AlSc (space group No. 221), vanadium atom occupying a Sc lattice site
functional: r2SCAN
Bader charge of V: 0.16 e
magnetic moment of V: 2.49 μB
relaxation volume: -6.2 Å³
shortest V-Al distance: 2.75 Å
shortest V-Sc distance: 3.39 Å

added V atom in a-Cu₅₀Ta₅₀, relaxed from the largest voids, site-averaged
functional: r2SCAN
remark: a learned potential made the glass
Bader charge of V (at the easiest hop's saddle): 0.54 e
Bader volume of V (at the easiest hop's saddle): 12.3 Å³
magnetic moment of V (at the easiest hop's saddle): 1.20 μB
distance from V to its nearest atom (at the easiest hop's saddle): 2.37 Å

NiSi₂ (space group No. 225), vanadium atom occupying a Ni lattice site
functional: r2SCAN
Bader charge of V: 0.67 e
magnetic moment of V: 1.08 μB
relaxation volume: 5.0 Å³
shortest V-Si distance: 2.40 Å